LDA gives Fe2Al3 (space group I4/mmm, No. 139) a magnetic moment of 0.00 Bohr magnetons per atom.

LDA+U predicts that Ba2FeO2F2 (space group I4/mmm, No. 139) has a magnetic moment of 0.57 Bohr magnetons per atom.

LDA+U predicts that Eu2AgMg (space group Amm2, No. 38) has a magnetic moment of 3.65 Bohr magnetons per atom.

r²SCAN predicts that Cd2Mn5Te7 (space group R3m, No. 160) (remark: not the ground state) has a magnetic moment of 1.79 Bohr magnetons per atom.

LDA gives IrCo2AlGa2 (space group I4mm) a magnetic moment of 0.03 Bohr magnetons per atom.

LDA gives Cr3WSb8 (space group P422) (-1.2% biaxial strain in the (110) plane) a magnetic moment of 0.60 Bohr magnetons per atom.

MGGAC predicts that Co3Si (space group Pm-3m) (+0.75% biaxial strain in the (111) plane) has a magnetic moment of 1.15 Bohr magnetons per atom.

PBEsol+SOC gives CoIn2Cu (space group P4/mmm, No. 123) (remark: not the ground state) a magnetic moment of 0.17 Bohr magnetons per atom.

OFR2 predicts that Ti2Co (space group I4/mmm, No. 139) (at 8 gigapascals) has a magnetic moment of 0.12 Bohr magnetons per atom.

HISS predicts that Ti6WO12 (space group R-3, No. 148) has a magnetic moment of 0.32 Bohr magnetons per atom.

r²SCAN gives LaCoRh (space group Imma) (on the lattice of LaIrRh) a magnetic moment of 0.44 Bohr magnetons per atom.

AM05 predicts that Co2Si (dicobalt silicide) (space group P-62m, No. 189) has a magnetic moment of 0.50 Bohr magnetons per atom.